Simulation summary

Compound	System	Functional	Remark	Infrared intensity (per cell, field normal to the surface) [km/mol]
(101)-oriented alpha-cristobalite SiO2 with 4.9 Q3 Si-OH surface sites per nm²	band of the bend of CH bonded to two C and Ru (mixed with the C-C stretch of CH bonded to two C and Ru; wag of CH2 bonded to two C; the highest in wavenumber of 8 such; 2 modes per cell) at the reacting site after the step Ru(chd)(CO)3 → Ru(chd)(CO)2* + CO (chd = 1,3-cyclohexadiene), 1.6 nm² cell	rev-vdW-DF2	not checked against measurements; the product may have lower forms	3.5